DFT results

According to r2SCAN, trigonal BiTi₂NCl₂ [P3̄m1] has a smallest principal plasma frequency ħω_p of 0.71 eV, a solar absorptance of a flat surface of 37 %, a Q_LSP (−ε′/ε″) at 633 nm of 0.35, a 633 nm reflectivity of 61 % and a visible light transmission (VLT) at 10 nm film thickness of 49 %.
According to r2SCAN, hexagonal BaMgHg [P6₃/mmc] has a formation energy per atom of -0.34 eV atom⁻¹.
At the r2SCAN level, L10 PtHg shows a ρ_calc of 18.67 g cm⁻³, an E_hull (compound itself excluded from the hull) of 84 meV atom⁻¹, a cohesive energy of 3.08 eV atom⁻¹ and a density of states at the Fermi level of 0.24 per eV per atom.
According to r²SCAN+rVV10, tetragonal AgSrTeF [P4/nmm] has a calculated Kane energy E_P of the lowest direct interband transition of 3.52 eV.
Experiment gives ThGe (Fm-3m) a density of 9.15 g/cm³ (NaCl type, pycnometry). At the r2SCAN level, NaCl-type ThGe shows a ρ_calc of 8.95 g cm⁻³, a cohesive energy of 5.82 eV atom⁻¹ and a density of states at the Fermi level of 0.235 per eV per atom.
According to r²SCAN+rVV10, monoclinic Lu₂Te₇ [C2/m] has a maximum local moment m_max of 0.20 Bohr magnetons and a magnitude of the spin polarization at the Fermi level of 0.0 %.
According to r2SCAN, tetragonal LaSbTe [P4/nmm] has a ρ_calc of 6.79 g cm⁻³, an E_hull (compound itself excluded from the hull) of -88 meV atom⁻¹, a cohesive energy of 4.39 eV atom⁻¹ and a density of states at the Fermi level of 0.14 per eV per atom.
At the r²SCAN+rVV10 level, tetragonal Sr₄Bi₂O [I4mm] shows a highest hole effective mass in any crystal direction of 1.64 m₀, a splitting between the top two valence bands at the VBM of 0.00 eV, a smallest vertical gap to the next band up among states near the conduction band edge of 0.26 eV, a closest approach in energy of the top valence band to the next lower band around the VBM of 0.00 eV and an average effective mass of the heavier carrier of 0.39 m₀.
According to r2SCAN, rhombohedral Sr₂BiNbO₆ [R3] (remark: without LO-TO splitting) has a highest optical phonon frequency at Γ of 755 cm^-1.
At the r²SCAN+rVV10 level, K3Cd2ZnSb3 [Cmcm] shows a ρ_calc of 4.38 g cm⁻³, an E_hull (compound itself excluded from the hull) of 21 meV atom⁻¹ and a cohesive energy of 2.21 eV atom⁻¹.
Experiment gives PdTe (P63/mmc) a density of 9.18 g/cm³ (kotulskite, nickeline type) and a cohesive energy of 3.24 eV per atom (heats of formation). At the r²SCAN+rVV10 level, kotulskite (palladium monotelluride) shows a ρ_calc of 9.07 g cm⁻³, an E_hull (compound itself excluded from the hull) of 14 meV atom⁻¹, a cohesive energy of 3.84 eV atom⁻¹ and a density of states at the Fermi level of 0.52 per eV per atom.
At the r2SCAN level, LiCuZrS3 [Cmc21] shows an electronic part of the relative permittivity (ε_el) of 8.31.
According to r2SCAN, monoclinic caesium thorate (Cs₂ThO₃) [C2/m] has a mean sound velocity (Debye average) of 1.96 km/s, a fastest elastic wave speed in any crystal direction of 4.32 km/s, a min. single-crystal sound speed (all directions) of 1.10 km/s, a longitudinal acoustic impedance of the polycrystalline aggregate of 24.8 MRayl and a minimum lattice thermal conductivity at 300 K (Cahill model) of 0.49 W/m·K.
At the r2SCAN level, orthorhombic BaCaP [Pnma] shows a formation energy per atom of -0.99 eV atom⁻¹.
At the HSE06 level, tetragonal GeSF₂ [I4̄m2] shows a calculated E_g^dir of 1.85 eV.
At the r2SCAN level, monoclinic K₂Cd₂O₃ [P2₁/c] shows an average electron effective mass of 0.25 m₀.
At the r²SCAN+rVV10 level, monoclinic Cd₅Zr₂Se₄Cl₁₀ [P2] shows a net magnetic moment μ of 0.00 μ_B/atom.
According to HSE06+D3, trigonal YIn₂AsSe₃ [P3m1] has a calculated E_g^dir of 1.33 eV and a ρ_calc of 5.43 g cm⁻³.
According to phonons alone in r²SCAN, at 300 K, tetragonal YNi₂GeP [I4mm] has an electronic mean free path ℓ at T = 300 K calculated with r²SCAN of 8.0 nm.
According to r2SCAN, cubic ScMnNi₂ [Fm3̄m] has a net magnetic moment μ of 1.26 μ_B/atom.
According to G0W0@r²SCAN, γ-Be₂(BO₃)F has a smallest vertical quasi-particle gap at the G₀W₀ level with an r²SCAN reference of 10.13 eV and an energy difference between the lowest direct and fundamental quasiparticle gaps (G₀W₀, r²SCAN starting point) of 0.03 eV.
At the r2SCAN level, LuIr2BeSi [I4mm] shows a formation energy per atom of -0.95 eV atom⁻¹.
At the the Bethe-Salpeter equation (on r²SCAN's bands) level, KNaBr2 [R-3m] shows a lowest singlet exciton binding energy from the Bethe–Salpeter equation of 0.784 eV, a splitting between the lowest singlet and the lowest bright exciton of 0.000 meV and an energy spacing from the lowest singlet exciton (S_1) to the first nondark one of 0.000 meV.
At the r2SCAN level, CaV2O6 [C2/m] shows an electronic part of the relative permittivity (ε_el) of 3.92.
At the r²SCAN+rVV10 level, tetragonal GdSbO₂Br₂ [P4mm] shows a calculated bandgap of 1.94 eV.
According to r2SCAN, tetragonal Y₂AlH₂ [I4/mmm] has a volume per atom of 16.6 Å³/atom.
At the HSE06 level, Rb2ZnSiTe4 [I-42m] shows a calculated bandgap of 1.87 eV.
Experiment gives CdGa2Se4 (I-4) a density of 5.32 g/cm³ (defect chalcopyrite). At the r²SCAN+rVV10 level, defect chalcopyrite cadmium selenogallate [I4̄] shows a ρ_calc of 5.28 g cm⁻³, an E_hull (compound itself excluded from the hull) of -18 meV atom⁻¹ and a cohesive energy of 3.33 eV atom⁻¹.
According to anisotropic Eliashberg theory in PBEsol, tetragonal HfTiSi [I4/mmm] has a T_c obtained by solving the anisotropic Eliashberg equations of 1.7 K.
At the r2SCAN level, tetragonal Zn₅Te₄I₂ [P4̄m2] shows an electron density-of-states effective mass of 0.16 m₀, an electron effective mass in the lightest direction of 0.16 m₀, a largest principal value of the conduction-band effective mass tensor of 0.18 m₀, an interband spacing to the next-higher band at the electron band edge of 0.87 eV, a m*_DOS,h of 1.75 m₀ and an effective hole mass m_h* along the direction of smallest mass of 0.58 m₀.
According to r²SCAN+rVV10, tetragonal Ta₄SiTe₄ [P4/mcc] has a Ta EFG V_zz of 23.50 10²¹ V/m², a η_Q(Ta) of 0.70, a frequency of the uppermost line in the ¹⁸¹Ta NQR spectrum of 366 MHz and a ¹⁸¹Ta quadrupole coupling constant of 1801.2 MHz.
According to anisotropic Eliashberg theory in PBEsol, orthorhombic Th₂PtSi₃ [Imm2] has a T_c obtained by solving the anisotropic Eliashberg equations of 0.0 K.